## intermetallic CeLaCu₄ (F4̄3m)
PET-OMat-S (machine-learned potential) results
longitudinal sound speed in the polycrystalline material: 3.443 km/s
aggregate shear-wave velocity VS: 1.444 km/s
θD from the mean sound velocity: 186.0 K

## β-mercuric sulfide (F4̄3m), at the lattice parameters of CdS
PET-OMat-S+D3(BJ) (machine-learned potential) results
longitudinal sound speed in the polycrystalline material: 3.241 km/s
aggregate shear-wave velocity VS: 1.404 km/s
θD from the mean sound velocity: 161.1 K
measured: unstrained HgS (cinnabar, P3121): longitudinal speed of sound 2.4 km/s, transverse speed of sound 1.27 km/s; unstrained HgS (phase not stated): Debye temperature 152 K (calorimetric, extrapolated to 0 K)

## half-Heusler TbNiSb (F4̄3m)
PET-OMat-S (machine-learned potential) results
longitudinal sound speed in the polycrystalline material: 4.482 km/s
aggregate shear-wave velocity VS: 2.628 km/s
θD from the mean sound velocity: 311.9 K

## VN (Fm-3m), at 9 GPa
PET-OMAD-S (machine-learned potential) results
longitudinal sound speed in the polycrystalline material: 9.207 km/s
aggregate shear-wave velocity VS: 4.907 km/s
θD from the mean sound velocity: 809.0 K
measured: VN (NaCl type, Fm-3m) at ambient pressure: Debye temperature 527 K (298 K, diffraction, X-ray Debye-Waller factors)

## cubic sodium thioantimonate
GGA-PBEsol results
longitudinal sound speed in the polycrystalline material: 3.377 km/s
θD from the mean sound velocity: 176.4 K

## pyrite-type ruthenium ditelluride
LDA results
remark: doubtful
longitudinal sound speed in the polycrystalline material: 5.227 km/s
aggregate shear-wave velocity VS: 3.089 km/s
θD from the mean sound velocity: 364.4 K

## L12 CoNi₃
SevenNet-l3i5 (machine-learned potential) results
longitudinal sound speed in the polycrystalline material: 6.474 km/s
aggregate shear-wave velocity VS: 3.386 km/s
θD from the mean sound velocity: 509.5 K

## bcc iron (Im3̄m)
CHGNet 0.3.0 (machine-learned potential) results
longitudinal sound speed in the polycrystalline material: 4.226 km/s
aggregate shear-wave velocity VS: 1.786 km/s
θD from the mean sound velocity: 266.1 K
measured: longitudinal speed of sound 5950 m/s (polycrystal, electrolytic), transverse speed of sound 3240 m/s (298 K, Armco iron), Debye temperature 455 K (856-layer polytype, calorimetric, from temperature where cv = 2.856R)

## CsCl-type PdIn
MACE-MPA-0 (machine-learned potential) results
longitudinal sound speed in the polycrystalline material: 3.636 km/s
aggregate shear-wave velocity VS: 1.516 km/s
θD from the mean sound velocity: 195.5 K

## Ag₈SeS₃ (Pm3̄m)
GGA-PBE results
remark: doubtful
longitudinal sound speed in the polycrystalline material: 3.235 km/s
aggregate shear-wave velocity VS: 1.034 km/s
θD from the mean sound velocity: 127.7 K

## CsCl-type CsI (Pm-3m)
PET-OMAD-S (machine-learned potential) results
longitudinal sound speed in the polycrystalline material: 2.203 km/s
aggregate shear-wave velocity VS: 1.311 km/s
θD from the mean sound velocity: 120.9 K
measured: longitudinal speed of sound 2.225 km/s (CsCl type, 286 K, Hill average of single-crystal elastic constants, ultrasonic pulse), transverse speed of sound 1.276 km/s (CsCl type, 286 K, Hill average of single-crystal elastic constants, ultrasonic pulse), Debye temperature 101 K (CsCl type, 298 K, diffraction, X-ray Debye-Waller factors)

## CdNi3O4 (Pm-3m)
CHGNet 0.3.0 (machine-learned potential) results
longitudinal sound speed in the polycrystalline material: 6.197 km/s
aggregate shear-wave velocity VS: 2.786 km/s
θD from the mean sound velocity: 425.0 K